Calculated properties

Within r²SCAN+SOC, intermetallic CaLa₂Zn(001) in Immm (6.1 Å film) is found to have a surface energy per unit area of 1.0 J m⁻².
Within vdW-DF2, the (11-20) surface of NaFeO6I in P312 (5.0 Å film) (remark: doubtful: it includes the strain energy of another functional's geometry) is found to have a surface energy per unit area of 0.9 J m⁻².
Within hybrid DFT (HSE06), the (112̄0) surface of Na₄BaAs₂ (sodium barium arsenide) in R3̄m (12.5 Å film) is found to have a surface energy per unit area of 0.5 J m⁻².
Within DFT (r2SCAN), the (110) surface of MnCo4 in I4/m (3.9 Å film) is found to have a surface energy per unit area of 2.4 J m⁻².
Within BLYP, cadmium oxide(111) in Pm3̄n (7.2 Å film) is found to have a surface energy per unit area of 0.6 J m⁻². Experimentally, CdO (Fm-3m) has a mean surface energy of 0.5 J/m² (rough surface enthalpy from heat of dissolution of powder, heat of solution calorimetry).
Within DFT (PBEsol), intermetallic WRh₄Pt₄(001) in I4/mmm (3.9 Å film) is found to have a surface energy per unit area of 2.7 J m⁻².
The (100) surface of InAl₄P₅ (indium aluminum phosphide) in I4̄ (4.4 Å film) was studied in DFT (r2SCAN), where its surface energy per unit area equals 1.2 J m⁻².
intermetallic MgScPt(001) in Pnma (4.1 Å film) was studied in HISS (remark: doubtful: it includes the strain energy of another functional's geometry), where its surface energy per unit area equals 1.1 J m⁻².
Within DFT (r2SCAN), Ag₃GeS₄(010) in Pmn2₁ (13.6 Å film) is found to have a surface energy per unit area of 0.2 J m⁻².
Within DFT-LDA, cadmium sulfide(110) in P4₂/mnm (7.5 Å film) (remark: doubtful: it includes the strain energy of another functional's geometry) is found to have a surface energy per unit area of 1.2 J m⁻².
BaCuTeO₆(112̄0) in P312 (5.1 Å film) was studied in SG4 (remark: doubtful: it includes the strain energy of another functional's geometry), where its surface energy per unit area equals 0.8 J m⁻².
The (100) surface of Ta4N5 in I4/m (10.2 Å film) was studied in DFT (PBEsol), where its surface energy per unit area equals 2.3 J m⁻².
intermetallic Pd₅Au₄Ag₂(010) in P1̄ (4.8 Å film) was studied in hybrid DFT (HSE06) (remark: doubtful: it includes the strain energy of another functional's geometry), where its surface energy per unit area equals 1.3 J m⁻².
Within optB88-vdW, the (110) surface of Ti₃Se₄ (titanium selenide) in C2/m (13.3 Å film) (remark: doubtful: it includes the strain energy of another functional's geometry) is found to have a surface energy per unit area of 0.9 J m⁻².
intermetallic Cs₄KAu₅(110) in P4/mmm (11.7 Å film) was studied in PET-MAD-S 1.6+D3(BJ) (machine-learned potential), where its surface energy per unit area equals 0.3 J m⁻².
Within DFT-LDA, the (100) surface of TaNbN₂ (tantalum niobium nitride) in Imm2 (8.7 Å film) (remark: doubtful: it includes the strain energy of another functional's geometry) is found to have a surface energy per unit area of 3.8 J m⁻².
The (101̄0) surface of KBiTe₂ (potassium bismuth telluride) in R3̄m (5.2 Å film) was studied in DFT (PBEsol), where its surface energy per unit area equals 0.5 J m⁻².
Within DFT (r2SCAN), intermetallic TiNb₂Mo₃(100) in Cmm2 (9.5 Å film) is found to have a surface energy per unit area of 2.9 J m⁻².
intermetallic Y₂CoAl(110) in P4/mmm (9.6 Å film) was studied in DFT (r2SCAN), where its surface energy per unit area equals 1.3 J m⁻².
The (11-20) surface of Co4PdNi in P-6m2 (6.3 Å film) was studied in EAM (force field), where its surface energy per unit area equals 2.0 J m⁻².
Within DFT (r2SCAN), intermetallic V₃Mo₄(100) in I4/mmm (4.6 Å film) is found to have a surface energy per unit area of 3.4 J m⁻².
Within DFT (r2SCAN), the (111) surface of Ti₆Sn₂O (titanium tin oxide) in Fm3̄m (9.5 Å film) is found to have a surface energy per unit area of 1.7 J m⁻².
The (11-20) surface of SrMg5P4 in P-3m1 (8.4 Å film) was studied in DFT (PBEsol), where its surface energy per unit area equals 0.9 J m⁻².
The (001) surface of SrAu3Sn3 in Pmmn (9.5 Å film) was studied in HSEsol (remark: doubtful: it includes the strain energy of another functional's geometry), where its surface energy per unit area equals 0.6 J m⁻².